At the PET-OMAD-S (machine-learned potential) level, Sn in Cmcm, #63 shows a lowest zone-center optical phonon frequency (negative if imaginary) of 15.74 1/cm.
At the r²SCAN+D3(BJ) level, ordered Sn₀.₇₅Ge₀.₂₅S₀.₅Se₁.₅ in P3m1, #156 (uniaxial [11̄00] strain of +1.2%) (remark: without LO-TO splitting) shows a highest-frequency Γ mode without LO–TO splitting of 330 1/cm.
According to LDA, ordered YIn₀.₅Al₀.₅S₃ in R3, #146 has a mean atomic volume of 21.4 Å3/atom.
According to HSE06+BSE, AlB₄N₅ in Imm2, #44 has a refractive index at 589 nm including excitonic effects of 2.155.
At the r²SCAN+D3(BJ) level, Sc₂CH₂ in P3̄m1, #164 shows a N(E) within ~0.2 eV of EF of 0.114 states/eV per atom.
At the vdW-DF3-opt2 level, VNb₃ in P4/mmm, #123 shows a mean atomic volume of 16.7 Å3/atom.
According to MS1, SrPbBr₄ in P4/mmm, #123 has an enthalpy of formation of -1.62 eV/atom.
At the HSE06 level, HfRhPt in P6₃/mmc, #194 shows an enthalpy of formation of -1.13 eV/atom.
At the HSE06 level, FeB-type ZrGe shows a lowest zone-center optical phonon frequency (negative if imaginary) of 106.3 1/cm.
At the r²SCAN+D3(BJ) level, InAl₃Ga₂N₆ in Cm, #8 ((001) plane strained biaxially by -1.5%) shows a computed E_gap of 3.06 eV.
According to PET-MAD-S 1.6+D3(BJ) (machine-learned potential), RaSrBr₄ in R3̄m, #166 has an enthalpy of formation of -2.61 eV/atom.
At the PET-OMAD-S (machine-learned potential) level, Ag₅Al in P4/mmm, #123 (uniaxial [100] strain of +0.75%) shows a mean atomic volume of 16.4 Å3/atom.
According to r²SCAN+SOC, LuNbGe₄ in Amm2, #38 (at the lattice parameters of LuHfGe₄) has a N(E) within ~0.2 eV of EF of 0.251 states/eV per atom.
According to r²SCAN, Sc3TiRh2 in P4mm has an enthalpy of formation of -0.61 eV/atom.
According to HSE06, ordered CsNaS₀.₅Te₀.₅ in P4mm, #99 has a computed E_gap of 2.92 eV.
According to r²SCAN, ordered Sc₀.₅Al₀.₅N in P3m1, #156 (uniaxial [112̄0] strain of -0.75%) has an E_strained − E_unstrained of 0.514 meV atom⁻¹ and a uniaxial tensile stress (negative in compression) of -1.466 GPa.
According to HSE06, KNa₂VO₄ in I4̄2m, #121 (at 7.5 GPa) (remark: without LO-TO splitting) has a highest-frequency Γ mode without LO–TO splitting of 887 1/cm.
At the GGA-PBEsol level, ScAl₂F₉ in P3̄m1, #164 shows an arithmetic mean of the Voigt and Reuss shear moduli of 60.97 GPa, an E_Hill of 155.5 GPa, a maximum zone-centre phonon frequency ω_max of the modelled cell of 721.4 1/cm, a formation energy referenced to the Pm3̄m phases of AlF₃ and ScF₃ of 2.791 meV atom⁻¹, a Poisson's ratio from the Hill-averaged bulk and shear moduli of 0.275 and a polycrystalline longitudinal sound velocity of 8.321 km/s.
At the r²SCAN level, Sn₄PbTe₅ in I4, #79 (remark: without LO-TO splitting) shows a highest-frequency Γ mode without LO–TO splitting of 104 1/cm.
At the r²SCAN+D3(BJ) level, Bi3SbS3Te3 in Pm (-1.6% uniaxial strain along [010]) shows a mean atomic volume of 29.9 Å3/atom.
According to GGA-PBEsol, NaLiZrF6 in P312 (remark: doubtful) has a directionally averaged hole effective mass (harmonic mean) of 8.048 m₀.
According to PBEsol+U+SOC, VInSbF₆ in P3, #143 has a highest spin moment of any atom of 2.721 μ_B and a maximum absolute local orbital moment of 0.048 μ_B.
At the PBEsol+SOC level, Ba₂MnCo₃Sb₄ in C222, #21 shows a net magnetic moment μ of 0.53 μB per atom.
At the HSE06 level, Mg3Rh4Al in P4/mmm shows a computed E_gap of 0.00 eV.